With r²SCAN, we obtain for Ti4Nb4Rh in I4/mmm a ΔH$_f$ of -0.2 eV/atom.
With r²SCAN, we obtain for Zn2InRuO6 in C2/c a ΔH$_f$ of -1.5 eV/atom.
With r²SCAN, we obtain for Pd4Al3Ge in R3 a ΔH$_f$ of -0.8 eV/atom.
With r²SCAN, we obtain for Ti2TaAl5 in I4/mmm a ΔH$_f$ of -0.4 eV/atom.